Simulation summary

r2SCAN run on Mg3Pd2Ga7 (No. 15) finished: formation energy = -0.36 eV/atom
r2SCAN run on KEu2MoO6 (No. 12) finished: formation energy = -2.77 eV/atom
r2SCAN run on RbReO3S (No. 14) finished: formation energy = -1.69 eV/atom
r²SCAN+rVV10 run on CaSnP (No. 129) finished: formation energy = -0.87 eV/atom